Calculated properties

Task: estimate the learned potential, on a structure that it relaxed and DFT didn't result for a Cu2 La1 P2(100) slab (P4/nmm).
Answer: machine-learning force field (MLFF) adsorption energy ΔE$_{ads}$ of H at a geometry relaxed only with the MLFF -0.40 eV, CH$_3$ adsorption energy from a machine learning potential (structure relaxed with that potential, not DFT) 0.43 eV and H adsorption energy minus CH$_3$ adsorption energy from a machine-learned potential (geometry optimised with that potential, not DFT) -0.83 eV

Task: estimate the learned potential, on a structure that it relaxed and DFT didn't result for a MnP-type PtGe(011) slab.
Answer: machine-learning force field (MLFF) adsorption energy ΔE$_{ads}$ of H at a geometry relaxed only with the MLFF -0.25 eV, machine-learning force field (MLFF) adsorption energy ΔE$_{ads}$ of O at a geometry relaxed only with the MLFF 1.19 eV and hydrogen adsorption energy minus oxygen adsorption energy from a machine-learning force field (MLFF), on an MLFF-optimised structure not optimised by DFT -1.44 eV

Task: estimate the learned potential, on a structure that it relaxed and DFT didn't result for a Cu2 Ni5(203) slab (C2/m).
Answer: machine-learning force field (MLFF) adsorption energy ΔE$_{ads}$ of H at a geometry relaxed only with the MLFF -0.64 eV

Task: estimate the learned potential, on a structure that it relaxed and DFT didn't result for a Ru1 Sb1(101) slab (Pnma).
Answer: machine-learning force field (MLFF) adsorption energy ΔE$_{ads}$ of H at a geometry relaxed only with the MLFF -0.50 eV, machine-learning force field (MLFF) adsorption energy ΔE$_{ads}$ of O at a geometry relaxed only with the MLFF 0.63 eV and hydrogen adsorption energy minus oxygen adsorption energy from a machine-learning force field (MLFF), on an MLFF-optimised structure not optimised by DFT -1.13 eV

Task: estimate the learned potential, on a structure that it relaxed and DFT didn't result for the (010) surface of TbNiHg (Cmcm).
Answer: machine-learning force field (MLFF) adsorption energy ΔE$_{ads}$ of H at a geometry relaxed only with the MLFF 0.01 eV, CH$_3$ adsorption energy from a machine learning potential (structure relaxed with that potential, not DFT) 1.02 eV and H adsorption energy minus CH$_3$ adsorption energy from a machine-learned potential (geometry optimised with that potential, not DFT) -1.00 eV

Q: What does learned potential, on a structure that it relaxed and DFT didn't give for an As2 Cu1 Lu1(112) slab (P4/nmm)?
A: The machine-learning force field (MLFF) adsorption energy ΔE$_{ads}$ of H at a geometry relaxed only with the MLFF is -0.24 eV, the CH$_3$ adsorption energy from a machine learning potential (structure relaxed with that potential, not DFT) is 0.61 eV and the H adsorption energy minus CH$_3$ adsorption energy from a machine-learned potential (geometry optimised with that potential, not DFT) is -0.84 eV.

Q: What does learned potential, on a structure that it relaxed and DFT didn't give for a Cd3 Ni2 Tb3(001) slab (Amm2)?
A: The machine-learning force field (MLFF) adsorption energy ΔE$_{ads}$ of H at a geometry relaxed only with the MLFF is -0.41 eV, the CH$_3$ adsorption energy from a machine learning potential (structure relaxed with that potential, not DFT) is 1.10 eV and the H adsorption energy minus CH$_3$ adsorption energy from a machine-learned potential (geometry optimised with that potential, not DFT) is -1.50 eV.

Task: estimate the learned potential, on a structure that it relaxed and DFT didn't result for an ordered Hf$_{0.5}$Zr$_{0.5}$Ge(210) slab (P2$_1$/m).
Answer: machine-learning force field (MLFF) adsorption energy ΔE$_{ads}$ of H at a geometry relaxed only with the MLFF -0.14 eV, machine-learning force field (MLFF) adsorption energy ΔE$_{ads}$ of N at a geometry relaxed only with the MLFF -0.60 eV and hydrogen adsorption energy minus nitrogen adsorption energy from a machine-learning force field (MLFF), on an MLFF-optimised structure not optimised by DFT 0.46 eV

Q: What does learned potential, on a structure that it relaxed and DFT didn't give for a Fe1 P1 Ta1(210) slab (Pnma)?
A: The machine-learning force field (MLFF) adsorption energy ΔE$_{ads}$ of H at a geometry relaxed only with the MLFF is -0.90 eV, the machine-learning force field (MLFF) adsorption energy ΔE$_{ads}$ of N at a geometry relaxed only with the MLFF is -0.81 eV and the hydrogen adsorption energy minus nitrogen adsorption energy from a machine-learning force field (MLFF), on an MLFF-optimised structure not optimised by DFT is -0.09 eV.

Task: estimate the learned potential, on a structure that it relaxed and DFT didn't result for the (011) surface of MnP-type PdGe (Pnma).
Answer: machine-learning force field (MLFF) adsorption energy ΔE$_{ads}$ of H at a geometry relaxed only with the MLFF -0.18 eV, machine-learning force field (MLFF) adsorption energy ΔE$_{ads}$ of O at a geometry relaxed only with the MLFF 1.17 eV and hydrogen adsorption energy minus oxygen adsorption energy from a machine-learning force field (MLFF), on an MLFF-optimised structure not optimised by DFT -1.34 eV

Q: What does learned potential, on a structure that it relaxed and DFT didn't give for a Mg1 Ni4 P2(221) slab (P4$_2$/mnm)?
A: The machine-learning force field (MLFF) adsorption energy ΔE$_{ads}$ of H at a geometry relaxed only with the MLFF is -0.58 eV, the CH$_3$ adsorption energy from a machine learning potential (structure relaxed with that potential, not DFT) is 0.18 eV and the H adsorption energy minus CH$_3$ adsorption energy from a machine-learned potential (geometry optimised with that potential, not DFT) is -0.77 eV.

Q: What does learned potential, on a structure that it relaxed and DFT didn't give for a Ge3 V4 Zn1(101) slab (I4/mcm)?
A: The machine-learning force field (MLFF) adsorption energy ΔE$_{ads}$ of H at a geometry relaxed only with the MLFF is -0.61 eV, the machine-learning force field (MLFF) adsorption energy ΔE$_{ads}$ of N at a geometry relaxed only with the MLFF is -1.27 eV and the hydrogen adsorption energy minus nitrogen adsorption energy from a machine-learning force field (MLFF), on an MLFF-optimised structure not optimised by DFT is 0.67 eV.

Q: What does learned potential, on a structure that it relaxed and DFT didn't give for an As2 Cu1 Y1(102) slab (P4/nmm)?
A: The machine-learning force field (MLFF) adsorption energy ΔE$_{ads}$ of H at a geometry relaxed only with the MLFF is -0.19 eV, the CH$_3$ adsorption energy from a machine learning potential (structure relaxed with that potential, not DFT) is 0.39 eV and the H adsorption energy minus CH$_3$ adsorption energy from a machine-learned potential (geometry optimised with that potential, not DFT) is -0.57 eV.

Task: estimate the learned potential, on a structure that it relaxed and DFT didn't result for a Fe1 Si2(001) slab (P4/mmm).
Answer: machine-learning force field (MLFF) adsorption energy ΔE$_{ads}$ of H at a geometry relaxed only with the MLFF -0.76 eV, CH$_3$ adsorption energy from a machine learning potential (structure relaxed with that potential, not DFT) -0.50 eV and H adsorption energy minus CH$_3$ adsorption energy from a machine-learned potential (geometry optimised with that potential, not DFT) -0.26 eV

Task: estimate the learned potential, on a structure that it relaxed and DFT didn't result for a P2 Pr3 Pt1(010) slab (Cmcm).
Answer: machine-learning force field (MLFF) adsorption energy ΔE$_{ads}$ of H at a geometry relaxed only with the MLFF -0.46 eV, CH$_3$ adsorption energy from a machine learning potential (structure relaxed with that potential, not DFT) 0.56 eV and H adsorption energy minus CH$_3$ adsorption energy from a machine-learned potential (geometry optimised with that potential, not DFT) -1.01 eV

Q: What does learned potential, on a structure that it relaxed and DFT didn't give for an As1 Co1 Nb1(010) slab (Pnma)?
A: The machine-learning force field (MLFF) adsorption energy ΔE$_{ads}$ of H at a geometry relaxed only with the MLFF is -1.08 eV, the machine-learning force field (MLFF) adsorption energy ΔE$_{ads}$ of N at a geometry relaxed only with the MLFF is -2.23 eV and the hydrogen adsorption energy minus nitrogen adsorption energy from a machine-learning force field (MLFF), on an MLFF-optimised structure not optimised by DFT is 1.14 eV.